{"formula": "Ti3Si5C8", "sg": "Cm", "case": "Al substituting for Si (site 5 of 5), 1 in 10", "xc": "TPSS", "remark": "doubtful: it includes the strain energy of another functional's geometry", "substitution energy E_sub [eV]": 1.32}
{"formula": "La4As3N", "sg": "Pm-3m", "xc": "DFT (PBEsol)", "V/N [Å³ per atom]": 26.3}
{"formula": "HfTa3C2As2", "sg": "P3m1", "case": "Sn_As defect (next to 3 Hf and 3 Ta), 1 in 8", "xc": "r2SCAN meta-GGA", "mean density of states in a window of roughly ±0.4 eV centred on EF [states/eV per atom]": 0.249}
{"formula": "MgTi2Co3", "sg": "P4/mmm", "xc": "r2SCAN meta-GGA", "a [Å]": 2.975, "cell parameter along the c axis [Å]": 9.141, "density [g/cm³]": 6.094, "average nearest-neighbor distance [Å]": 2.538, "average nearest-neighbor distance around Mg (CN = 14) [Å]": 2.843}
{"formula": "(110) Co4Zn surface", "sg": "I4/m", "case": "3.9 Å film", "xc": "HSE06 hybrid DFT", "remark": "doubtful: the run may have ended in a false, metastable or unconverged electronic or spin state", "mean density of states in a window of roughly ±0.2 eV centred on EF [states/eV per atom]": 0.273, "near-EF spin polarization [%]": -16.51, "largest atomic spin magnetic moment [μB]": 2.058}
{"formula": "(001) Y2ZrAs3 surface", "sg": "I4/mmm", "case": "16.8 Å film", "xc": "mBEEF", "remark": "doubtful: it includes the strain energy of another functional's geometry", "γ_surf [J/m^2]": 0.62}
{"formula": "Cd5Hg2Se7", "sg": "P1", "xc": "HSE06 hybrid DFT", "theoretical largest Eg near the Fermi energy [eV]": 0.994, "theoretical energy gap between occupied and unoccupied states [eV]": 0.994}
{"formula": "LaPtAuAl5", "sg": "Imm2", "case": "(100) surface, 8.3 Å film", "xc": "PET-OMat-S (machine-learned potential)", "γ_surf [J/m^2]": 1.05}
{"formula": "Cd6SSe2Te3", "sg": "C222", "case": "N_Se defect, 1 in 4", "xc": "r2SCAN+D4", "theoretical largest Eg near the Fermi energy [eV]": 0.651, "theoretical energy gap between occupied and unoccupied states [eV]": 0.000}
{"formula": "Hf2NbAg", "sg": "P4/mmm", "xc": "PBEsol+DMFT", "long-time d-shell moment in the paramagnet (maximum over sites) [μB]": 0.176, "largest instantaneous d-electron local moment [μB]": 1.746, "mass enhancement m*/m": 1.056}
{"formula": "MgZnS2", "sg": "I-42d", "xc": "r2SCAN meta-GGA", "V/N [Å³ per atom]": 21.1}
{"formula": "CaTi2Ir3", "sg": "P4/mmm", "case": "neutral V_Ca defect, 54-atom cell, from the pure elements", "xc": "HSE06 hybrid DFT", "remark": "doubtful: it includes the strain energy of another functional's geometry", "ΔEf [eV]": 2.18}
{"formula": "BaRh2Sb", "sg": "R-3m", "xc": "r2SCAN+rVV10", "mean density of states in a window of roughly ±0.4 eV centred on EF [states/eV per atom]": 0.463}
{"formula": "NbMnFeAl", "sg": "F-43m", "case": "neutral Al_Fe defect, 32-atom cell", "xc": "r2SCAN meta-GGA", "mean density of states in a window of roughly ±0.4 eV centred on EF [states/eV per atom]": 0.546, "near-EF spin polarization [%]": -32.29, "total magnetic moment per cell [μB]": 36.77, "largest atomic spin magnetic moment [μB]": 3.401}
{"formula": "digallium pentatelluride", "sg": "Cmc2_1", "xc": "PET-OMat-S+D3(BJ) (machine-learned potential)", "formation energy from the elements [eV atom⁻¹]": -0.21}
{"formula": "Y3Ag8", "sg": "C2/m", "xc": "DFT (PBEsol)", "bulk modulus B [GPa]": 89}